Computed values

Compound	Symmetry	System	Method	Remark	Result
tetragonal NiRh2O4	-	S substituting for O, sublattice concentration 1/16	DFT-HSE06	-	DOS near E_F (about ±0.4 eV) 0.000 states/eV per atom; total magnetization of the cell 8 μB; largest local magnetic moment (spin contribution) 1.710 μB
Pb2CdSnTe4	R3m	-	DFT-PBEsol	-	lowest zone-center optical phonon frequency (negative if imaginary) 43.12 1/cm
YbAuSb	P6_3mc	(10-10) slab, 16.1 Å slab	DFT-PBEsol	-	vacuum work function 4.40 eV
Bi2SSe2	Pnma	(001) slab, 5.8 Å slab	DFT-HSE06	-	calculated direct band gap 1.545 eV
Sn5Ge7	Cm	Tl substituting for Sn (site 2 of 5), 1 in 10	DFT-r2SCAN	-	unit-cell edge length a 22.20 angstrom; cell parameter along the b axis 4.250 angstrom; unit cell dimension c 7.076 angstrom; average nearest-neighbor distance at the 4-coordinate dopant site 2.720 angstrom; lattice volume change on a per-atom basis 0.250 %
WMo3Se8	P-6m2	-	DD-r²SCANH	-	calculated widest band gap in the vicinity of the Fermi level 1.333 eV; calculated HOMO-LUMO energy gap ΔE_HL 1.333 eV
Mg3TiRh4	R-3m	(10-10) slab, 3.8 Å slab	DFT-HSE06	doubtful: it includes the strain energy of another functional's geometry	surface energy γ 2.00 J/m^2
Fr3RbCuAg3	Fmmm	-	DFT-r2SCAN	-	E_mix (ref. Fr3RbAg4 and Fr3RbCu4, both Pmmm) 1.905 meV atom⁻¹
La2IrPd	Fm-3m	(110) slab, 10.1 Å slab	PBEsol+DMFT	-	max. long-lived d moment (PM state) 0.007 μB; largest instantaneous d-shell moment m_inst 0.738 μB; effective mass enhancement 1.002
Bi2Ge2O7	C2/m	(110) slab, 11.3 Å slab	DFT-r2SCAN	-	surface energy γ 0.49 J/m^2
CaF2-type NiSi2	-	Rh substituting for Si, sublattice concentration 1/32	r²SCAN+rVV10+SOC	-	DOS near E_F (about ±0.4 eV) 0.229 states/eV per atom
La5Ir2	C2/c	-	OFR2	-	DOS near E_F (about ±0.4 eV) 1.106 states/eV per atom
AgCo2NiF8	Cmmm	(100) slab, 9.9 Å slab	r²SCAN+rVV10	not the ground state	largest local magnetic moment (spin contribution) 2.893 μB
CaSc2In9	P4/mmm	neutral In monovacancy (site 2 of 4), 24-site supercell	DFT-r2SCAN	-	average nearest-neighbor outward relaxation at the defect site -0.049 angstrom; greatest distance moved by any host atom 0.209 angstrom
Mg3ZnCd6S2Te8	P1	-	DFT-PBEsol	doubtful: it relaxed to a cell whose proportions differ from the given one's by over 8%	ΔE_f -0.57 eV/atom
ZrTiTe4	P2/m	-	r²SCAN+D3(BJ)	doubtful	DOS near E_F (about ±0.4 eV) 0.360 states/eV per atom
Cd2Si2Sb3As	C2	-	HSE12	doubtful: it includes the strain energy of another functional's geometry	E_mix (ref. CdSiAs2 and CdSiSb2, both I-42d) 13.22 meV atom⁻¹
MoIr3	P63/mmc	-	WC	-	DOS near E_F (about ±0.2 eV) 0.594 states/eV per atom
KAuH3	I4/mmm	Ca substituting for K, sublattice concentration 1/8	AM05	doubtful	total magnetization of the cell 0.000 μB; largest local magnetic moment (spin contribution) 0.000 μB
FeAlGe	P4/nmm	(001) slab, 10.9 Å slab	DFT-HSE06	-	calculated energy gap 0.00 eV
BaGeAs2	I-42d	(110) slab, 15.8 Å slab	N12-SX	-	electron affinity χ 2.68 eV
Co6Pd	I4/mmm	(100) slab, 5.1 Å slab	DFT-r2SCAN	doubtful: the cells may differ in a second way, such as a distortion that only some of them made, so their differences needn't come from the stated change	vacuum work function 4.51 eV
Ti3AuAl2	P4/mmm	-	r²SCAN+SOC	-	ΔE_f -0.46 eV/atom
CaMgTi2O6	R3	neutral Ca monovacancy, 40-site supercell	DD-RSH-CAM	-	calculated HOMO-LUMO energy gap ΔE_HL 3.054 eV; total magnetization of the cell 2 μB; largest local magnetic moment (spin contribution) 0.638 μB